[GGA-PBEsol] PdPtS4 (No. 43): density of states N(E) averaged over approximately E_F ± 0.4 eV = 0.525 states/eV per atom
[HISS+SOC] Bi2CSc4 (No. 139): density of states N(E) averaged over approximately E_F ± 0.4 eV = 0.628 states/eV per atom
[GGA-PBEsol] Sc6Se5Sn (No. 12), tantalum dopant on a scandium site (site 1 of 2), 1/24 substitution: density of states N(E) averaged over approximately E_F ± 0.4 eV = 0.526 states/eV per atom
[HSE] MoTa2W (No. 225), neutral antisite tungsten on the tantalum sublattice, 32-site supercell: density of states N(E) averaged over approximately E_F ± 0.4 eV = 0.612 states/eV per atom
[HSEsol] N9Ta8V (No. 160), pair in the close arrangement: density of states N(E) averaged over approximately E_F ± 0.4 eV = 0.032 states/eV per atom
[r²SCAN] CoGaGeRu (No. 216), silicon dopant on a gallium site, 1/8 substitution: density of states N(E) averaged over approximately E_F ± 0.4 eV = 0.528 states/eV per atom
[r2SCAN+SOC] Al2LaSc (No. 225): density of states N(E) averaged over approximately E_F ± 0.4 eV = 0.442 states/eV per atom
[GGA-PBEsol] Co3Ru3Ta2 (No. 115), platinum dopant on a cobalt site (next to 4 Co, 4 Ru and 4 Ta), 1/12 substitution: density of states N(E) averaged over approximately E_F ± 0.4 eV = 1.058 states/eV per atom
[GGA-PBEsol] Ga3InMg12Zn2 (No. 174): density of states N(E) averaged over approximately E_F ± 0.4 eV = 0.388 states/eV per atom, ΔH_mix relative to Mg6ZnGa2 (P-62m) and Mg6ZnIn2 (P-62m) = 1.137 meV/atom
[HSE] anti-ThCr2Si2-type BiLa2O2, hafnium dopant on a bismuth site, 11.1% Hf substitution: density of states N(E) averaged over approximately E_F ± 0.4 eV = 0.173 states/eV per atom
[HSE] Ba3O9Sc2Zr (No. 164): density of states N(E) averaged over approximately E_F ± 0.4 eV = 0.592 states/eV per atom
[GGA-PBEsol] Al3FeTi2 (No. 194), neutral antisite iron on the titanium sublattice, 36-site supercell: density of states N(E) averaged over approximately E_F ± 0.4 eV = 0.917 states/eV per atom, spin polarisation of the electronic states near the Fermi level = -3.18 %, cell spin magnetic moment = 0.850 Bohr magnetons, highest spin magnetic moment among all atomic sites = 1.912 Bohr magnetons
[HISS] GePt2 (No. 157), gold dopant on a platinum site (11-fold site), 1/18 substitution: density of states N(E) averaged over approximately E_F ± 0.4 eV = 0.113 states/eV per atom
[DFT-LDA] Mo3Si2W3 (No. 155): density of states N(E) averaged over approximately E_F ± 0.4 eV = 0.464 states/eV per atom
[optB88-vdW] IrLi2MgO4 (No. 10), neutral vacant lithium site (site 2 of 2), 32-site supercell: density of states N(E) averaged over approximately E_F ± 0.4 eV = 0.464 states/eV per atom, spin polarisation of the electronic states near the Fermi level = -21.96 %, cell spin magnetic moment = 3.089 Bohr magnetons, highest spin magnetic moment among all atomic sites = 0.431 Bohr magnetons
[r2SCAN+SOC] HfMg2Pd9 (No. 123), neutral vacant palladium site (site 2 of 4), 48-site supercell: density of states N(E) averaged over approximately E_F ± 0.4 eV = 0.713 states/eV per atom
[HSE] Sc6GeSe2S3 (C2/m), Hf substituting for Sc (site 2 of 2), 1 in 18: density of states N(E) averaged over approximately E_F ± 0.4 eV = 0.347 states/eV per atom
[HISS] Al4Mo (No. 8), tin dopant on a molybdenum site (10-fold site), 1/6 substitution: density of states N(E) averaged over approximately E_F ± 0.4 eV = 0.161 states/eV per atom
[MGGAC] FeIrO4 (No. 109) (remark: doubtful): density of states N(E) averaged over approximately E_F ± 0.4 eV = 0.449 states/eV per atom, spin polarisation of the electronic states near the Fermi level = -0.09 %, highest spin magnetic moment among all atomic sites = 3.567 Bohr magnetons
[DFT-LDA] CaNi4O8 (No. 166), antimony dopant on a nickel site (site 1 of 2), 25% Sb substitution: density of states N(E) averaged over approximately E_F ± 0.4 eV = 0.253 states/eV per atom, spin polarisation of the electronic states near the Fermi level = 37.47 %, cell spin magnetic moment = 2.978 Bohr magnetons, highest spin magnetic moment among all atomic sites = 0.680 Bohr magnetons
[HSE] HfN4TaZr2 (No. 156), neutral vacant tantalum site, 32-site supercell: density of states N(E) averaged over approximately E_F ± 0.4 eV = 0.250 states/eV per atom
[DFT-LDA] Ni3Sn (P63/mmc): density of states N(E) averaged over approximately E_F ± 0.4 eV = 0.832 states/eV per atom
[HSE] NiRu2V (No. 123): density of states N(E) averaged over approximately E_F ± 0.4 eV = 0.586 states/eV per atom
[HSE] CoGaIrSc (No. 216), lanthanum dopant on a scandium site, 1/8 substitution: density of states N(E) averaged over approximately E_F ± 0.4 eV = 0.169 states/eV per atom
[r²SCAN] Fe2IrZr3 (No. 123), silver dopant on an iridium site, 1/4 substitution: density of states N(E) averaged over approximately E_F ± 0.4 eV = 0.626 states/eV per atom, spin polarisation of the electronic states near the Fermi level = 11.61 %, cell spin magnetic moment = 4.538 Bohr magnetons, highest spin magnetic moment among all atomic sites = 1.492 Bohr magnetons
[r²SCAN] La2Ni3RhSi4 (No. 115): density of states N(E) averaged over approximately E_F ± 0.4 eV = 0.540 states/eV per atom
[HSE] CoCu3Ni2 (No. 6): density of states N(E) averaged over approximately E_F ± 0.4 eV = 0.288 states/eV per atom, spin polarisation of the electronic states near the Fermi level = -25.47 %, highest spin magnetic moment among all atomic sites = 2.191 Bohr magnetons
[r²SCAN] B4La3 (No. 71): density of states N(E) averaged over approximately E_F ± 0.4 eV = 0.659 states/eV per atom
[GGA-PBEsol] LaPdSi (P63/mmc), As substituting for Si, 1 in 8: density of states N(E) averaged over approximately E_F ± 0.4 eV = 0.748 states/eV per atom
[r²SCAN] As2CoRuSr (No. 119), neutral antisite ruthenium on the cobalt sublattice, 25-site supercell: density of states N(E) averaged over approximately E_F ± 0.4 eV = 0.398 states/eV per atom
[optB88-vdW] MoNbTe8W2 (No. 156), neutral antisite molybdenum on the tungsten sublattice (site 1 of 2), 36-site supercell: density of states N(E) averaged over approximately E_F ± 0.4 eV = 0.330 states/eV per atom
[HISS] YZrN2 (P4/mmm), Ti substituting for Y, 1 in 8: density of states N(E) averaged over approximately E_F ± 0.4 eV = 0.198 states/eV per atom